First-principles data

Ti on Hf's site next to interstitial N in monoclinic HfO2 (space group P21/c) (net spin 0 μB at charge +3 and 1 μB at charge +2, in a metastable form at charge +2) was studied in DD-r2SCAN (remark: it has rearranged away from the named sites; such values missed their lab check), where its relaxation energy (charge +3, from the geometry of charge +2) equals 1.09 eV, its Huang Rhys factor (charge +3, from the geometry of charge +2) equals 22, its effective phonon energy (charge +3, along the +3/+2 configuration coordinate) equals 44 meV, its relaxation energy (charge +2, from the geometry of charge +3) equals 1.13 eV, its Huang Rhys factor (charge +2, from the geometry of charge +3) equals 24 and its effective phonon energy (charge +2, along the +3/+2 configuration coordinate) equals 42 meV. A C atom (in a molecule with no bond to the surface; bonded to 3 C) of intact adsorbed benzaldehyde on α-cristobalite SiO$_{2}$(101) with OSiMe3 and OH coverages of 2.4 and 2.4 nm⁻² (adsorption density 0.61 nm⁻²) was studied in r2SCAN ΔSCF on r2SCAN+rVV10 geometries (remark: not checked against measurements; one of several forms of this termination; at best metastable, as a reacted form is lower), where its core-level C 1s binding-energy shift (relative to C bonded to 3 C in gaseous benzaldehyde) equals -0.56 eV, its initial-state part of the C 1s shift (relative to C bonded to 3 C in gaseous benzaldehyde) equals 0.22 eV and its final-state (screening) part of the C 1s shift (relative to C bonded to 3 C in gaseous benzaldehyde) equals -0.78 eV. Within harmonic transition-state theory on optB88-vdW//rev-vdW-DF2, the elementary step HCOOH* → CHOH* + O* on PF$_{3}$-covered Mo(110) with 3.6 preadsorbed PF$_{3}$ per nm² (supercell area of 1.12 nm²) (remark: the same calculation in rev-vdW-DF2 missed its lab check on clean surfaces' barriers; any barrier to entering the layer is left out) is found to have a log10 of the reaction probability per collision from the gas (300 °C, if the layer doesn't block it) of 0.0. Within r2SCAN, the (Zr$_\text{Sc}$–H$_\text{i}$) defect complex in cubic Sc$_{2}$O$_{3}$ (space group Ia$\bar{3}$) (charge 0, C1 symmetry, atom: the defect's H, with 1 Zr, 3 Sc and 6 O as neighbours) is found to have an on-site force constant (stiffest axis, with all other atoms held) of 7.23 eV/Å², an on-site force constant (middle axis, with all other atoms held) of 5.89 eV/Å², an on-site force constant (softest axis, with all other atoms held) of 2.56 eV/Å² and a harmonic zero-point energy with H less that with D of 62 meV. tetragonal (P42/nmc) HfO2 with La on 3.12% of the cation sites and H on 1.56% of the anion sites (stress-free, one quasi-random Hf31LaO63H cell) was studied in r2SCAN (remark: not checked against measurements), where its shortest edge of the pseudocubic cell equals 5.083 Å, its middle edge of the pseudocubic cell equals 5.089 Å and its longest edge of the pseudocubic cell equals 5.224 Å. a lone H$_{2}$O molecule on free-standing 2D h-BN with a tetravacancy of one N and its three neighbours, the pore rim of 6 atoms each carrying one H (bound by physisorption) was studied in r2SCAN+rVV10, where its distance of its centre of mass from the sheet's mid-plane equals 1.78 Å, its lateral distance of its centre of mass from the defect's centre equals 0.84 Å, its angle between the line from the molecule's O to the mean of its H and the normal that points away from the sheet equals 61 degrees, its Bader charge of the molecule equals 0.01 e, its shortest distance from the molecule's O to the sheet's H equals 2.08 Å and its shortest distance from the molecule's H to the sheet's B equals 2.49 Å. Within r2SCAN, S on Ge's site next to Sn on Ge's site in diamond-cubic Ge (space group Fd-3m) (at the measured lattice, charge +2) (remark: such values missed their lab check; one k-point can split like atoms by about 0.3 eV) is found to have an initial-state Ge 2p binding-energy shift from the perfect crystal (mean over 3 atoms 5.1 Å from the defect's centre, the lower in value of 2 sorts there) of 0.34 eV and an initial-state Ge 2p binding-energy shift from the perfect crystal (mean over 2 atoms 5.1 Å from the defect's centre, the higher in value of 2 sorts there) of 0.44 eV. *SiBrCl$_{2}$ → *SiBrCl + *Cl on Mo$_{5}$Si$_{3}$(110) (Si-terminated) was studied in harmonic transition-state theory on optB88-vdW//rev-vdW-DF2 (remark: the same calculation in rev-vdW-DF2 missed its lab check on barriers), where its log10 of the forward rate constant in s⁻¹ (200 °C) equals 9.5, its log10 of the forward rate constant in s⁻¹ (300 °C) equals 10.1, its log10 of the forward rate constant in s⁻¹ (400 °C) equals 10.5 and its log10 of the backward rate constant in s⁻¹ (300 °C, per site at unit coverages) equals 2.4. Within HSE06 on r2SCAN geometries, a Zn atom (bonded to 4 O; to 5 O without the defect; 2.64 Å from the defect) at interstitial H (charge -1; as a hydroxyl; nearest metals Zn at 2.5 Å, Ga at 2.5 Å, Zn at 2.6 Å, Zn at 2.7 Å and Zn at 3.0 Å) in amorphous oxide of Ga and Zn in the atomic ratio 1:2 (remark: such values missed their lab check; a learned potential made the glass; metals trap two of the electrons, and in HSE06 such forms are almost never as stable as charge +1; includes a lasting rearrangement of the glass) is found to have a quadrupole coupling C_Q of ⁶⁷Zn of 38.7 MHz. Within rev-vdW-DF2, the reaction Ru(MeCp)2* + O* → Ru(cyclo[C(CH2)CHCHCHCH])(MeCp)* + OH* on Ru(0001) precovered with 7.5 O per nm² (supercell area of 1.59 nm²) is found to have a C-H distance in the transition state (breaking bond) of 1.63 Å, a H-O distance in the transition state (forming bond) of 1.06 Å, a magnitude of the transition state's imaginary frequency (rigid slab) of 229 cm-1, a net Bader charge on the adsorbate in the transition state of -0.09 e and a zero-point correction to the forward barrier of -0.06 eV. The reaction HF(g) → HF(surface, split or whole) on fluorinated wurtzite-phase ZnO(10$\bar{1}$0) in a rearranged configuration with surface fluorine, at an adsorbed HF loading of 0.7/nm² (1.34 nm² supercell) was studied in r2SCAN+rVV10 (remark: not checked against measurements; a rebuilt layer, which a real surface needn't reach), where its mean reaction energy (from zero up to this coverage) equals -0.89 eV. Within rev-vdW-DF2, ScI$_{3}$ adsorbed on the Sc-precovered (10.3 nm⁻²), Al/Sc-terminated (111) surface of Al$_{3}$Sc (supercell area of 1.16 nm²) (remark: an adsorbed state may be short-lived; it may split as it lands) is found to have a shortest bond from adsorbate Sc to surface Sc of 2.89 Å, a shortest bond from adsorbate I to surface Sc of 2.85 Å and a Sc-I bond length within the adsorbate of 2.87 Å. The band of the Mo-O stretch of O bonded to Mo and Si (mixed with the Si-O stretch of O bonded to Mo and Si; one mode per cell) at the reacting site after the step O-H* + MoO2Cl2 → O-MoO2Cl* + HCl on Si(100)-(2×1), with one OH and one H on each dimer, and every OH on the same side of the row (1.2 nm² cell) was studied in r2SCAN+rVV10 (remark: the product may have lower forms), where its harmonic wavenumber equals 554 cm-1 and its harmonic wavenumber with D in place of H equals 554 cm-1. Within DD-RSH-CAM, a Li$_\text{i}$ center in luzonite Ga$_{3}$AlAs$_{4}$ (alloy with an ordered atomic arrangement) is found to have a distance from the Li atom to its nearest neighbour, As (charge +1) of 2.48 Å. a single Sc atom inserted into an amorphous SiN:H network with 20 at.% H (charge state +1, averaged over cells) was studied in r2SCAN+rVV10 on r2SCAN geometries (remark: not checked against measurements; the glass is a bond-switching model; a lower path may be missing; the guest binds to a flaw of the glass in some cells), where its barrier to migrate 10 Å from its lowest site equals 3.78 eV. Within ωB97M-V/SMD//B3LYP-D4 with no outer waters, aqueous [Hg(C2H3O2)(OH)(H2O)2] (distorted seesaw, singlet, ligand bound by 1 carboxyl O; ligand, in any protonation state: acetate) is found to have a Wiberg bond order from Hg to the ligand's carboxyl O of 0.33 and a Wiberg bond order from Hg to hydroxide of 0.46.